Calculated properties

According to DD-RSH-CAM, the C_Cd defect in CdTe (cadmium telluride) has a nearest-neighbour C–Te distance, charge state +2 of 2.26 angstrom, a Δr(C) from the lattice site, q = +2 of 0.03 angstrom, a nearest-neighbour C–Te distance, charge state +1 of 2.31 angstrom, a Δr(C) from the lattice site, q = +1 of 0.03 angstrom, a nearest-neighbour C–Te distance, charge state 0 of 2.39 angstrom and a Δr(C) from the lattice site, q = 0 of 0.06 angstrom.